Computed values

Formula & Functional & Remark & Rate per path of exchange with a surface atom (25 °C) [s⁻¹] & Rate per path of exchange with a surface atom (100 °C) [s⁻¹] & Rate per path of exchange with a surface atom (250 °C) [s⁻¹] & Rate per path of exchange with a surface atom (400 °C) [s⁻¹] \\
\hline
silicon adatom on copper (100) & transition-state theory on PBEsol with r²SCAN+rVV10's prefactor & the same calculation in r2SCAN+rVV10 missed its lab check on barriers; the prefactor is assumed, and may be tenfold off & 240 & 30000 & 7.7e+06 & 1.6e+08 \\
single Ru adatom on Ta(110) with Ir in a quarter of its top layer & transition-state theory on PBEsol with r²SCAN+rVV10's prefactor & not checked against measurements; the added element's arrangement is assumed; the prefactor is assumed, and may be tenfold off & 0.023 & 16 & 26000 & 1.6e+06 \\
Au adatom on Au(1 ML)/W(110), pseudomorphic & transition-state theory on r²SCAN+rVV10 & not checked against measurements; the added element's arrangement is assumed; the prefactor is assumed, and may be tenfold off & 0.42 & 130 & 89000 & 3.3e+06 \\
single Ru adatom on Mo(110) with Ni in a quarter of its top layer & transition-state theory on PBEsol with r²SCAN+rVV10's prefactor & not checked against measurements; the added element's arrangement is assumed; the prefactor is assumed, and may be tenfold off & 0.00019 & 0.33 & 1600 & 170000 \\